Relaxed structures from a DFT study of rock-salt MgO with 2 Hf for Mg and 2 Mg vacancies in 16 formula units; lowest arrangement found, stress-free

They can include metastable forms, forms that only their symmetry keeps from distorting, and reference structures, such as a clean host or a free molecule. Many lattices were held, and may come from another functional. Learned potentials proposed many of the starting structures, and made any amorphous part.

A crystal, started in the rock salt structure (2 Hf, 12 Mg and 16 O atoms), loosely relaxed in PBEsol with the lattice free:
30
Lattice="4.2257 4.2777 4.2866 4.234 4.2653 -4.2826 -4.2422 4.2819 -4.2742" pbc="T T T"
O -0.004 8.401 -6.558
Mg 0.001 6.408 -6.358
Hf 4.245 4.366 -4.264
O -0.032 6.288 -4.297
Mg 1.997 6.498 -4.258
O 2.198 8.574 -4.306
O 4.125 10.745 -4.319
Mg 4.236 8.489 -4.246
Mg -0.054 2.173 -2.169
Mg -2.132 4.222 -2.152
Mg -0.006 6.422 -2.242
O 1.984 6.413 -2.168
Mg 2.169 8.45 -2.172
O 4.209 8.688 -2.164
O -0.034 4.28 -2.144
O -2.051 6.415 -2.128
Mg 2.151 4.355 -2.048
O -0.023 2.125 -0.138
Mg 2.236 6.309 -0.101
Hf 6.157 6.304 -0.103
Mg 4.177 8.587 -0.058
Mg 2.2 2.268 -0.001
O 1.98 4.284 -0.022
O 6.345 8.505 -0.026
O 2.068 8.562 -0.017
O 4.218 6.582 0.11
Mg 2.056 4.313 2.011
O 2.099 6.421 2.126
O 6.314 6.41 2.051
O 4.213 4.277 2.245

A crystal, started in the rock salt structure (2 Hf, 12 Mg and 16 O atoms), loosely relaxed in PBEsol with the lattice free:
30
Lattice="4.2786 4.245 4.2794 4.2909 4.2603 -4.3069 -4.2608 4.2424 -4.2946" pbc="T T T"
Mg 0.108 8.457 -8.515
Mg 2.098 8.582 -6.467
O 2.246 6.402 -6.356
O 0.021 8.341 -6.448
O 2.148 8.479 -4.409
Mg 2.184 10.609 -4.403
O 2.174 4.306 -4.283
O 0.076 6.376 -4.286
O -2.121 4.246 -4.163
Mg -2.098 6.327 -4.19
Mg 4.342 8.555 -4.174
Hf 2.179 6.446 -4.115
O 1.997 6.241 -2.161
Mg 6.398 8.424 -2.193
O 4.462 8.664 -2.203
Mg 4.246 10.593 -2.206
O 2.121 2.229 -2.143
O 0.02 4.18 -2.084
Mg 2.22 4.247 -2.104
O -1.974 6.362 -2.14
Mg -0.005 6.374 -2.097
Mg 4.164 8.43 -0.288
O -0.019 2.113 -0.066
Mg 4.251 4.29 -0.121
Mg 2.152 6.433 -0.144
O 2.176 4.247 -0.013
O 0.021 6.376 -0.016
O 4.289 6.374 0.075
O 4.163 4.283 2.141
Hf 4.381 6.319 2.107

A crystal, started in the rock salt structure (HfMg6O8), loosely relaxed in PBEsol with the lattice free:
{"group": "C2/m", "cell": {"a": 12.143, "b": 8.494, "c": 8.496, "beta": 134.2}, "sites": [["Hf", "4i", 0.1343, 0.5, 0.0081], ["Mg", "4i", 0.111, 0, 0.9867], ["Mg", "4i", 0.1358, 0.5, 0.5126], ["Mg", "8j", 0.1088, 0.2386, 0.7241], ["Mg", "8j", 0.1348, 0.2378, 0.2704], ["O", "4i", 0.1104, 0.5, 0.2301], ["O", "4i", 0.1207, 0.5, 0.7506], ["O", "4i", 0.1256, 0, 0.2336], ["O", "4i", 0.1383, 0, 0.7813], ["O", "8j", 0.1234, 0.2538, 0.9971], ["O", "8j", 0.1264, 0.2655, 0.5022]]}

A crystal, started in the rock salt structure (HfMg6O8), loosely relaxed in PBEsol with the lattice free:
{"group": "Cm", "cell": {"a": 12.092, "b": 8.593, "c": 8.515, "beta": 134.74}, "sites": [["Hf", "2a", 0.2588, 0.5, 0.519], ["Hf", "2a", 0.4907, 0, 0.9912], ["Mg", "2a", 0.0068, 0, 0.5065], ["Mg", "2a", 0.2369, 0, 0.4807], ["Mg", "2a", 0.2603, 0.5, 0.0054], ["Mg", "2a", 0.4935, 0, 0.4976], ["Mg", "4b", 0.0136, 0.239, 0.7632], ["Mg", "4b", 0.2464, 0.2501, 0.757], ["Mg", "4b", 0.2469, 0.2232, 0.2337], ["Mg", "4b", 0.4916, 0.2627, 0.2431], ["O", "2a", 0.0045, 0.5, 0.762], ["O", "2a", 0.0129, 0.5, 0.2578], ["O", "2a", 0.2317, 0.5, 0.7293], ["O", "2a", 0.2413, 0.5, 0.2484], ["O", "2a", 0.2536, 0, 0.7377], ["O", "2a", 0.2688, 0, 0.2889], ["O", "2a", 0.4872, 0.5, 0.7191], ["O", "2a", 0.4998, 0.5, 0.2679], ["O", "4b", 0.0012, 0.2496, 0.5028], ["O", "4b", 0.2493, 0.2557, 0.5038], ["O", "4b", 0.251, 0.267, 0.0007], ["O", "4b", 0.4981, 0.2387, 0.9986]]}

A crystal, started in the rock salt structure (HfMg6O8), relaxed in PBEsol with the lattice free:
{"group": "C2/m", "cell": {"a": 8.339, "b": 12.131, "c": 7.36, "beta": 124.16}, "sites": [["Hf", "4i", 0.1206, 0.5, 0.7746], ["Mg", "4g", 0, 0.1365, 0], ["Mg", "4i", 0.1242, 0, 0.7401], ["Mg", "8j", 0.1304, 0.244, 0.7563], ["Mg", "8j", 0.2479, 0.1304, 0.5046], ["O", "4h", 0, 0.1245, 0.5], ["O", "4h", 0, 0.3811, 0.5], ["O", "4i", 0.1307, 0, 0.2474], ["O", "4i", 0.1434, 0.5, 0.2855], ["O", "8j", 0.1313, 0.2425, 0.2641], ["O", "8j", 0.2423, 0.123, 0.0016]]}

A crystal, started in the rock salt structure (HfMg6O8), relaxed in r2SCAN+rVV10 with the lattice free:
{"group": "C2/m", "cell": {"a": 8.305, "b": 12.067, "c": 7.317, "beta": 124.06}, "sites": [["Hf", "4i", 0.12, 0.5, 0.7758], ["Mg", "4g", 0, 0.137, 0], ["Mg", "4i", 0.123, 0, 0.7395], ["Mg", "8j", 0.1303, 0.244, 0.7562], ["Mg", "8j", 0.2474, 0.1305, 0.5045], ["O", "4h", 0, 0.1246, 0.5], ["O", "4h", 0, 0.3805, 0.5], ["O", "4i", 0.1305, 0, 0.2475], ["O", "4i", 0.1447, 0.5, 0.2853], ["O", "8j", 0.1313, 0.2427, 0.2642], ["O", "8j", 0.2414, 0.1234, 0.0004]]}

A crystal, started in the rock salt structure (HfMg6O8), relaxed in LDA with the lattice free:
{"group": "C2/m", "cell": {"a": 8.257, "b": 11.991, "c": 7.271, "beta": 124.09}, "sites": [["Hf", "4i", 0.1201, 0.5, 0.7755], ["Mg", "4g", 0, 0.1368, 0], ["Mg", "4i", 0.1229, 0, 0.7397], ["Mg", "8j", 0.1301, 0.2442, 0.756], ["Mg", "8j", 0.2476, 0.1304, 0.5047], ["O", "4h", 0, 0.1247, 0.5], ["O", "4h", 0, 0.3806, 0.5], ["O", "4i", 0.1303, 0, 0.2476], ["O", "4i", 0.1448, 0.5, 0.2853], ["O", "8j", 0.1313, 0.2427, 0.2641], ["O", "8j", 0.2415, 0.1235, 0.0003]]}
